{"formula": "loss of one H atom from adsorbed CH3O to the surface, forming HCHO* and H*, on Si-terminated MoSi2(112) in the tetragonal phase", "xc": "r²SCAN+rVV10//rev-vdW-DF2", "remark": "not checked against measurements", "ΔE_rxn (species adsorbed separately) [eV]": 0.31}
{"formula": "monoclinic HfO2", "case": "point defect Pd_Hf, N↑ − N↓ equivalent to 0 μB at q = 0 and 1 μB at q = -1", "xc": "HSE", "remark": "from an extrapolated curve; such barriers missed their lab check, and real ones can be far lower", "classical activation energy for electron capture at charge 0, from the CC diagram [eV]": 1.02}
{"formula": "bare (-111) surface of monoclinic ZrO2", "case": "Si atom (in SiH3; bonded to 3 H, and to O of the surface) of reacted trisilylamine (split into SiH3 (on O) and H6NSi2 (on Zr)), surface coverage 0.75 nm⁻²", "xc": "PBEsol ΔSCF on r²SCAN+rVV10 geometries", "remark": "not checked against measurements; other products may be lower", "Si 2p3/2 CLS (reference: Si bonded to 3 H and N in SiH3(NSi2H6) gas) [eV]": -0.76}
{"formula": "vanadium nitride (VN)", "sg": "P-6m2", "case": "H_i diffusion, slowest axis, which lies in the (001) plane, without tunneling correction", "xc": "r²SCAN+rVV10 + harmonic transition-state theory on rescaled r²SCAN geometries and vibrations", "remark": "not checked against measurements", "log10 of the diffusion coefficient in m²/s at 100 °C": -31.3, "log10 of the diffusion coefficient in m²/s at 400 °C": -19.8, "log10 of the diffusion coefficient in m²/s at 800 °C": -14.5, "apparent activation energy of the diffusion coefficient at 400 °C [eV]": 1.91, "log₁₀ of the diffusivity prefactor in m²/s at 400 °C": -5.5}
{"formula": "a-SiO2 (4.1 OH/nm²)", "case": "reaction [C4H7O2]* + Hf(NMe2)4 → NMe2* + [C4H7O2]Hf(NMe2)3 (Hf(NMe2)4 = tetrakis(dimethylamido)hafnium) at a full inhibitor layer of butanoic acid (bound by nPrCOOH + OH* → C4H7O2* + H2O; 3.4 per nm²), supercell area of 1.45 nm²", "xc": "r²SCAN+rVV10", "remark": "an unconfirmed saddle; one patch of a glass that a learned potential made; the slab has a lower form", "interatomic distance between the reacting hafnium and oxygen atoms at the transition state [Å]": 3.57, "interatomic distance between the reacting nitrogen and silicon atoms at the transition state [Å]": 2.74, "interatomic distance between the reacting hafnium and nitrogen atoms at the transition state [Å]": 2.18, "interatomic distance between the reacting oxygen and silicon atoms at the transition state [Å]": 1.66}
{"formula": "methyl-terminated OSG (SiCOH) with Me/Si ≈ 0.67 (Si27C18O45H54 cell)", "case": "reaction Si-O + HBr → Si-Br + H-O of one molecule with one Si-O bond, one representative site, d(Si–O) = 1.61 Å, ∠Si–O–Si = 145°, attacked Si bound to 4 O, leaving O to 2 Si", "xc": "r²SCAN+rVV10", "remark": "this method missed its lab check on reaction energies; the glass is a bond-switching model", "ΔrG at 25 °C and gas partial pressures of 1 bar each [eV]": 1.16, "ΔrG at 400 °C and gas partial pressures of 1 bar each [eV]": 1.72, "ΔrG at 900 °C and gas partial pressures of 1 bar each [eV]": 2.43}
{"formula": "sigma-5 (310)[001] symmetric tilt grain boundary in fcc Cu with Zr impurity", "case": "one segregated atom for every 0.81 nm² of boundary", "xc": "GGA-PBEsol", "remark": "only its sign in r2SCAN was checked against measurements", "Rice-Wang change in work of separation per solute atom, solute at its most stable site on either fracture surface (negative if embrittling) [eV]": 1.16}
{"formula": "a-InGaZnO4", "case": "O atom (bonded to 4 Zn; 3.02 Å from the defect) at an O vacancy (charge 0; the missing O was bonded to 3 In and 1 Zn; nearest metals In at 1.5 Å, In at 2.0 Å, In at 2.4 Å, Zn at 2.5 Å and Zn at 3.1 Å)", "xc": "LAK on r²SCAN geometries", "remark": "such values missed their lab check; a learned potential made the glass", "NQCC C_Q for ¹⁷O [MHz]": 3.08}
{"formula": "orthorhombic Hf0.5Zr0.5O2 thin film between (111)-oriented TiN electrodes, with 5.6 additional oxygen atoms per square nanometer", "case": "Ti atom (bonded to 3 N at 2.08 to 2.23 Å, 1 C at 2.09 Å and 2 O at 2.18 to 2.19 Å; bonded to the added C; in the electrode's outer plane that the polarization points away from) at C on O's site (1.4 Å outside the electrode's outer plane that the polarization points away from) in a stack", "xc": "r²SCAN ΔSCF", "remark": "atoms' shifts narrowly missed their lab check; one small model of the interface; the oxide has a head-to-head domain wall", "Ti 2p CLS vs. the same atom with the defect absent [eV]": -0.02}
{"formula": "amorphous In-Zn mixed oxide with a molar In-to-Zn ratio of 1:2", "case": "H atom (neighbours Zn at 1.71 Å (which has 4 O), Zn at 1.85 Å (3 O), In at 1.96 Å (4 O); nearest O at 2.42 and 2.52 Å) at an O vacancy holding two H (charge +1; as two H on metals; the missing O was bonded to 1 In and 3 Zn; nearest metals Zn at 1.7 Å, In at 1.9 Å, Zn at 2.2 Å, Zn at 2.7 Å and In at 3.2 Å)", "xc": "HSE06 on r²SCAN geometries", "remark": "a learned potential made the glass; this form is never the stable one in HSE06", "isotropic hyperfine constant A_iso of ¹H [MHz]": 437, "principal ¹H hyperfine coupling constant of least magnitude [MHz]": 435, "middle eigenvalue of the ¹H hyperfine matrix (ordered by magnitude) [MHz]": 436, "principal hyperfine parameter Aii of ¹H (largest in magnitude) [MHz]": 438}
{"formula": "OH⁻ attack on the germanium model cluster Ge(GeH3)3-H in water with cleavage of the Ge–H bond", "case": "direct mechanism with no adduct intermediate, 3 additional explicit waters, etchant concentration 1 mol/L", "xc": "LC-ωPBE-D3(BJ)/SMD//B3LYP-D4", "remark": "this method missed its lab check; no saddle was found, so a constrained structure stands in for it", "Gibbs free energy of the first transition state (Ge-O bond formation and Ge-H bond cleavage) relative to the separated reactants at 25 °C [kJ/mol]": 136.2}
{"formula": "a-Al2O3 (7.2 OH/nm²)", "case": "reaction Mo(cht)(CO)3 → Mo(cht)(CO)2* + CO (Mo(cht)(CO)3 = tricarbonyl(cycloheptatriene)molybdenum) at a full inhibitor layer of acetic acid (bound by AcOH + OH* → C2H3O2* + H2O; 5.4 per nm²), less one molecule per cell,, 1.11 nm² supercell, gas pressure 10 Pa", "xc": "transition-state theory on HSE06-D3(BJ)//r²SCAN+rVV10", "remark": "not checked against measurements; a spectator ligand has slipped on or left its metal; one patch of a glass that a learned potential made; the reference layer relaxed to a lower form; the slab has a lower form; with estimated vibrations", "log10(net TOF / s⁻¹) at 150 °C, without competing reactions": -26.3, "log10(net TOF / s⁻¹) at 250 °C, without competing reactions": -21.7, "log10(net TOF / s⁻¹) at 350 °C, without competing reactions": -18.6}
{"formula": "gas-phase reaction TaEt5 + H2O → TaEt4(OH) + C2H6", "xc": "transition-state theory on r²SCAN-D4//PBE0-D3(BJ)", "remark": "not checked against measurements; the barrier from the reactants' complex may be much higher", "log10 of the reaction frequency per molecule (s⁻¹) in 100 Pa of co-reactant at 200 °C": 1.3, "log10 of the reaction frequency per molecule (s⁻¹) in 100 Pa of co-reactant at 300 °C": 1.4, "log10 of the reaction frequency per molecule (s⁻¹) in 100 Pa of co-reactant at 400 °C": 1.6}
{"formula": "gaseous InH3(CO)", "case": "name: carbonyltrihydridoindium", "xc": "B2GP-PLYP-D3(BJ)//ωB97X-D3(BJ)", "remark": "not checked against measurements", "VIE [eV]": 10.16, "adiabatic ionization energy (AIE) with the cation as a loose complex of fragments [eV]": 9.16, "adiabatic electron affinity EA_ad [eV]": 0.52, "anion vertical electron detachment energy (VEDE) [eV]": 1.38}
{"formula": "amorphous In-Ga-Zn oxide (In:Ga:Zn = 1:1:2)", "case": "O atom (bonded to 2 In, 1 Ga and 1 Zn; 3.45 Å from the defect) at an O vacancy (charge 0; the missing O was bonded to 2 In and 2 Zn; nearest metals Zn at 1.7 Å, In at 1.8 Å, In at 2.5 Å, Zn at 2.6 Å and Zn at 3.5 Å)", "xc": "HSE06 on r²SCAN geometries", "remark": "such values missed their lab check; a learned potential made the glass", "NQCC C_Q for ¹⁷O [MHz]": -2.15}
{"formula": "gas-phase reaction e + CrOBr → CrO + Br⁺ + 2e", "xc": "CCSD(T)//ωB97X-D3(BJ)", "remark": "not checked against measurements; some of this molecule's thresholds have a large triples correction", "thermodynamic threshold energy at 0 K [eV]": 15.54}
{"formula": "perovskite cell of 8 SrTiO3 units with 1 of its titanium atoms replaced by zirconium", "case": "stress-free, space group R3", "xc": "r²SCAN+rVV10", "remark": "not checked against measurements", "effective co-ordination number of titanium": 5.7, "maximum deviation of titanium from its ideal crystallographic position [Å]": 0.13, "average Zr bond length [Å]": 2.058, "d_min of Zr bonds [Å]": 2.044, "effective co-ordination number of zirconium": 6, "maximum deviation of zirconium from its ideal crystallographic position [Å]": 0.03}
{"formula": "*AlH(CH3)I → *Al(CH3)I + *H on theta-CuAl2(001) (Al-terminated)", "xc": "rev-vdW-DF2", "Al-H separation at the saddle point for the dissociating bond [Å]": 3.45, "magnitude of the imaginary vibrational wavenumber at the saddle point, slab kept rigid [cm^-1]": 360, "net QTAIM charge on the adsorbate in the transition state [e]": -0.61, "ZPVE correction to the forward barrier height [eV]": -0.06}
{"formula": "gaseous Be(OH)⁻", "case": "singlet, anion of: hydroxoberyllium", "xc": "ωB97X-D3(BJ)", "Be partial atomic charge (Hirshfeld) [e]": -0.61, "hydroxo ligand Hirshfeld charge q(OH) [e]": -0.39}
{"formula": "Σ19 (32-50)[0001] symmetric tilt grain boundary in hcp Hf", "xc": "r²SCAN", "remark": "not checked against measurements; the work of separation may be too high; may not be converged; may depend on the cell's size", "W_sep [J m-2]": 3.55}
{"formula": "HfSiO4", "sg": "I41/amd", "case": "vacancy of O, net spin 0 μB at charge +2 and 1 μB at charge +1", "xc": "r²SCAN", "remark": "one charge is never the lowest (negative U); one vibration describes it poorly; such barriers missed their lab check, and real ones can be far lower", "classical activation energy for electron capture at charge +2, from the CC diagram [eV]": 1.05, "ΔEb for e⁻ capture (Marcus), initial charge state +2 [eV]": 0.12, "Eb,p (classical, CC diagram, q = +1 before capture) [eV]": 0.01, "Marcus barrier for hole capture in charge state +1 [eV]": 0.01}
{"formula": "initially bare NiSi(010), in the setting Pnma, whose b is the shortest axis, after adsorbing 0.9 Br per nm²", "case": "reaction Br(g) → Br(surface), 1.13 nm² cell", "xc": "rev-vdW-DF2//r²SCAN+rVV10", "remark": "not checked against measurements; the starting surface has a lower form", "avg. reaction energy, zero to current coverage [eV]": -3.23}
{"formula": "gas-phase ion-pair formation e⁻ + Ga(NMe3) → Ga⁻ + NMe3⁺ + e⁻", "xc": "ωB97M-V//ωB97X-D3(BJ)", "remark": "not checked against measurements; an atom's spin-orbit lowering may be too small", "thermodynamic threshold energy at 0 K [eV]": 7.98}
{"formula": "the reaction SiHOCH3* → CH3O* + SiH* on Si-terminated NbSi2(10-12)", "xc": "RPBE//rev-vdW-DF2", "remark": "not checked against measurements; the surface itself rearranges", "ΔE_rxn (species adsorbed separately) [eV]": -0.38}
{"formula": "gaseous CHCl3", "case": "name: trichloromethane", "xc": "B2GP-PLYP-D3(BJ)//ωB97X-D3(BJ)", "remark": "not checked against measurements", "adiabatic electron affinity (anion is a weakly bound complex of fragments) [eV]": 1.03, "anion VDE (anion is a weakly bound complex of fragments) [eV]": 4.13}
{"formula": "Mo(110) with adsorbed cyclo-C(CH2CH3)CH2CH2CH2CH2", "xc": "rev-vdW-DF2", "remark": "this method missed its lab check", "E_f (vs. CH4(g), H2(g)) [eV]": 4.30}
{"formula": "N2O adsorbed on the clean C54 TiSi2(001) surface", "case": "adsorbed as the whole molecule, 0.64 per square nanometre", "xc": "rev-vdW-DF2", "remark": "the thin slab distorts; the surface is metastable, as it has a lower form; at best metastable, as a reacted form is lower in r2SCAN+rVV10", "shortest adsorbate–surface O–Ti distance [Å]": 1.93}
{"formula": "t-Hf0.5Zr0.5O2:Be (P42/nmc) with 6.25% Be on the cation sublattice and 3.12% charge-compensating V_O on the O sublattice", "case": "fully relaxed, single Hf15Zr15Be2O62 SQS", "xc": "r²SCAN+rVV10", "mean atomic charge of Be from Bader analysis [e]": 1.77, "mean atomic charge of Hf from Bader analysis [e]": 2.73, "mean atomic charge of Zr from Bader analysis [e]": 2.69, "mean atomic charge of O from Bader analysis [e]": -1.37}
{"formula": "Ru", "sg": "P63/mmc", "case": "Y_Ru at an edge ⟨a⟩ dislocation with a prismatic glide plane, b = 1/3⟨11-20⟩, line direction [0001], slip plane (1-100), one defect per 8.5 Å of dislocation line", "xc": "GGA-PBEsol", "Y nearest-neighbour distance in bulk [Å]": 2.72, "Löwdin charge of Y in the bulk [e]": -0.29}
{"formula": "gaseous SiF3(OiPr)", "case": "name: trifluoro(isopropoxy)silane", "xc": "B2GP-PLYP-D3(BJ)//ωB97X-D3(BJ)", "remark": "not checked against measurements; the ion is at best metastable; a dipole-bound anion wouldn't show in this basis", "adiabatic electron affinity EA_ad [eV]": -0.79}
{"formula": "AlMe2Cl adsorbed on bare Si(100), with buckled dimers (p(2×2))", "case": "coverage 0.85 per nm², reacted: split into AlCH3Cl (on Si) and CH3 (on Si), 1 Al-C bond opened", "xc": "HSE06-D3//r²SCAN+rVV10", "remark": "the same calculation in r2SCAN+rVV10 missed its lab check; counts from the monomer, though the vapour can be largely dimers; other products may be lower", "energy of reactive adsorption from the gas phase, negative for exothermic adsorption [eV]": -2.88}
{"formula": "hexagonal CdZrO3 with 4H stacking", "case": "relaxed to zero stress", "xc": "HSE06 on r²SCAN+rVV10 geometries", "remark": "not checked against measurements; the 4H hexagonal cell's phonons weren't tested", "relative energy (perovskite = 0) [meV per formula unit]": 261.8}